Calculated properties

Formula & Case & Method & A$_{iso}$(¹³C) [MHz] & b(¹³C) (where A∥ = a + 2b) [MHz] & Local spin population from Voronoi analysis [electrons] \\
\hline
diamond (carbon) & substitutional Li ($\mathrm{Li_{C}}$), charge -2, spin 1/2, about C3v symmetry, nucleus: C with 3 C at 1.47 to 1.50 Å and 1 Li at 1.70 Å, 2.8 Å from the atom with the most spin, mean of 3 alike & PBEsol on HSE06 geometries & 16.0 & 10.7 & 0.086 \\